Simulation summary

Compound	Space group	Case	Method	Remark	Result
ZrSeHI	No. 160	sheet, 1L	LDA	doubtful	E_vac − E_CBM 2.74 eV
InGa4Al3Sb8	No. 160	point defect Pb_Ga (site 4 of 4), sublattice concentration 1/16	r²SCAN	-	substitutional energy 1.25 eV